| Formula | Symmetry | Case | Theory | Remark | Result |
|---|---|---|---|---|---|
| Zr2NbMoC4 | C2/m | (010) surface, 8.0 Å film | PBEsol | doubtful: it includes the strain energy of another functional's geometry | E_surf 3.15 J/m^2 |
| Mo2SSe3 | Cm | - | PBE+D3(BJ) | - | hole effective mass m_h* harmonically averaged over directions 0.846 mₑ |
| δ-WN | P-6m2 | (11-20) surface, 8.6 Å film | PBE | - | mean nearest-neighbour (NN) spacing 2.140 Å; separation of the film's two opposite outermost atomic planes 7.052 Å; closest atom–atom distance 2.099 Å |
| TaWSTe3 | Pm | - | r2SCAN | - | calculated band gap 0.00 eV |
| antifluorite SnMg2 | Fm-3m | (111) surface, 3.9 Å thick film | PBE | - | VBM depth below vacuum 3.70 eV |
| Nb4AsP3 | Cc | substitutional Ge impurity at the P site (site 2 of 3), substituted fraction x = 1/12 | PBEsol | doubtful: it includes the strain energy of another functional's geometry | substitution energy 1.61 eV |
| MoVN2 | P-6m2 | - | r2SCAN | - | average volume per atom 9.3 Å³ per atom |
| Mg4H7F | Amm2 | substitutional Ag impurity at the Mg site (site 1 of 3), substituted fraction x = 1/8 | AM05 | - | net μ_spin per cell 1 Bohr magnetons; largest local magnetic moment (spin contribution) 0.257 Bohr magnetons |
| Pt4SSe7 | - | atomically thin sheet | r2SCAN | doubtful | CBM depth below vacuum 4.39 eV |
| ZnMgO2 | Pm | substitutional N impurity at the O site (site 6 of 8), x_N = 6.25% | PBE+D3 | - | net μ_spin per cell 1 Bohr magnetons; largest local magnetic moment (spin contribution) 0.636 Bohr magnetons |
| Rh | - | (311) surface, 9.1 Å thick film | PET-MAD-S 1.6 (machine-learned potential) | - | E_surf 2.61 J/m^2 |
| Sn3GeS2Se6 | - | atomically thin sheet | PBEsol | - | E_f -0.29 eV/atom |
| Li5Cl3Br2 | R-3m | (11-20) surface, 7.2 Å thick film | LDA | - | E_surf 0.40 J/m^2 |
| ZnMgSe2 | P3m1 | - | PBE+D3(BJ) | - | m_e* 0.13 mₑ |
| Sn2TiS2Se4 | P3m1 | substitutional Nb impurity at the Sn site (next to 6 S), x_Nb = 25% | PBE+D3(BJ) | doubtful: the moment doesn't fit the electron count, so bands are partly filled on this k-mesh | calculated gap between the highest occupied and lowest unoccupied levels 0.000 eV |
| ZrHf2S6 | R-3 | atomically thin sheet, 2-layer | HSE06@PBE | - | calculated band gap 2.04 eV |
| calcite-type AlBO3 | - | substitutional Zn impurity at the B site, substituted fraction x = 1/8 | LDA | doubtful: it includes the strain energy of another functional's geometry | substitution energy 6.47 eV |
| WC-type NbN | P-6m2 | neutral vacant N site, supercell size: 36 atoms, chemical potential limit: Nb-rich | PBEsol | - | formation energy E_f 2.04 eV |
| Ga3PSb2 | Imm2 | - | PET-OMat-S+D3(BJ) (machine-learned potential) | - | average volume per atom 25.6 Å³ per atom |
| ZnMgGe2O6 | R3 | - | PBE | - | elastic stiffness c13 76.13 GPa; elastic stiffness c33 255.7 GPa; elastic stiffness c44 49.28 GPa |
| Fe2TaSc | Fm-3m | substitutional Mn impurity at the Fe site, substituted fraction x = 1/16 | PBEsol | - | substitution energy 0.21 eV |
| Al6NbTi | Cmmm | neutral vacant Nb site, calculated in a cell of 32 atoms | PBE | - | average DOS within approximately ±0.4 eV of the Fermi level 0.345 states/eV per atom |
| ReMoS4 | C2/m | - | LDA | - | E_f -0.88 eV/atom |
| MoWSe4 | Pmmn | atomically thin sheet, 1 monolayer | PBE+D3(BJ) | - | hole effective mass m_h* harmonically averaged over directions 0.540 mₑ |